Computed values

## the reaction SiH2OH* → SiH2* + OH* on Ru(0001)
rev-vdW-DF2 results
remark: not checked against measurements; a bond is so stretched that an adsorbate may be little more than its pieces
ΔE_rxn (species adsorbed separately): 0.63 eV

## non-crystalline In–Ga–Zn oxide with [In]:[Ga]:[Zn] = 2:1:1, O atom (neighbours In at 2.13 Å (which has 5 O), In at 2.16 Å (5 O), Ga at 2.20 Å (5 O), In at 2.33 Å (5 O); 2.44 Å from the defect) at an O vacancy (charge +2; the missing O was bonded to 4 In; nearest metals In at 2.1 Å, In at 2.5 Å, In at 2.6 Å, In at 2.7 Å and Zn at 3.6 Å)
r2SCAN with a full core hole results
remark: such values missed their lab check; a learned potential made the glass
O K-edge onset energy relative to that of the same atom in the defect-free cell: -0.27 eV
defect-induced shift of the same atom's O K-edge absorption centroid: -0.28 eV

## ZrSi2 (zirconium disilicide) (Cmcm, orthorhombic), Zr–vacancy pair on the Si sublattice
r2SCAN results
remark: this method missed its lab check on diffusion in compounds
E_f,eff (300 °C, stoichiometric composition): 4.39 eV

## [SnCl3(OH)2(H2O)]⁻ anion in water, singlet with an octahedral ligand arrangement
B3LYP-D4/C-PCM with 12 explicit outer waters results
mean distance from tin to the coordinated chlorine atoms: 2.484 angstrom
mean Sn–O(hydroxido) bond length: 2.043 angstrom
⟨r(Sn–OH2)⟩: 2.215 angstrom
no. of H-bonds donated to outer H₂O: 4
number of H-bonds accepted by the solute from the outer waters: 6

## amorphous indium gallium zinc oxide (In:Ga:Zn = 2:1:3 in atomic ratio) with interstitial oxygen, at a site where it rests at charge 0 as a peroxide ion, with O bonded to Ga at 1.91 Å, In at 2.38 Å, and O bonded to Zn at 2.01 Å, Zn at 2.02 Å, Zn at 2.15 Å
DD-PBE0 results
remark: a learned potential made the glass; not checked against measurements, and a related check on crystals missed; a single hole may be bound too weakly; one site in one model; includes a lasting rearrangement of the glass
E_CBM - E(0/-): 0.48 eV
E_CBM - E(-/2-): 1.76 eV
E(0/-) - E_VBM: 2.42 eV
E(-/2-) - E_VBM: 1.14 eV

## gaseous GaH(OMe), name: hydrido(methoxo)gallium
ωB97M-V without VV10//ωB97X-D3(BJ) results
remark: not checked against measurements
mean static electronic polarizability ⟨α⟩: 8.01 Å^3

## InGaZnO4 (P2/m), Rh on Ga's site, Ga and Zn ordered in rows, charge +1, spin 1/2, about Cs symmetry, nucleus: Rh with 5 O at 1.86 to 2.05 Å, part of the defect and with the most spin
HSE06 results
remark: transition-metal guests' couplings missed their lab check; the orbital term is left out, and may be large
isotropic ¹⁰³Rh hyperfine coupling a: 48.5 MHz
axial ¹⁰³Rh hyperfine coupling b (A∥ = a + 2b): 24.7 MHz

## Σ79 (10 7 3)[-111] symmetric tilt grain boundary in bcc Mo
r2SCAN results
remark: not checked against measurements
work of separation of the interface: 4.34 J/m^2

## H2O adsorbed on TiN(111), with a full layer of F in the places of the next N, coverage 1.08 per nm², intact
r2SCAN+rVV10 results
remark: an idealized termination
smallest interatomic distance between non-bonded adsorbate O and surface Ti atoms: 3.60 angstrom
largest O-H bond length change upon adsorption: 0.001 angstrom

## TeO⁻ + Cl dissociation channel of electron attachment to an isolated TeOCl molecule
CCSD(T)//ωB97X-D3(BJ) results
remark: not checked against measurements
0 K thermochemical threshold energy: 0.82 eV

## diamond cubic Si (Fd-3m), Ge on Si's site next to interstitial Si, charge -1, spin 1/2, about Cs symmetry, nucleus: Si with 4 Si at 2.34 to 2.36 Å, 5.05 Å from the atom with the most spin, mean of 2 alike
HSE06 results
remark: probably depends on the cell's size; sensitive to the k-mesh; the isotropic part lacks core polarization
²⁹Si isotropic hyperfine coupling constant: -38.9 MHz
²⁹Si dipolar hyperfine coupling T (A∥ = a_iso + 2T): -0.41 MHz

## amorphous indium-zinc oxide (1:2 In:Zn), Zn atom (bonded to 3 O; 3.28 Å from the defect) at interstitial H (charge +1; as a hydroxyl; nearest metals Zn at 2.3 Å, In at 2.6 Å, In at 2.8 Å, In at 2.9 Å and Zn at 3.2 Å)
r2SCAN results
remark: not checked against measurements; a learned potential made the glass; without the cell's charged background, about 0.2 eV higher per unit of positive charge; with the core hole its sign may differ
initial-state Zn 1s binding energy relative to the average for zinc in the defect-free film: 0.69 eV
defect-induced initial-state shift in the Zn 1s binding energy of the same atom: 0.29 eV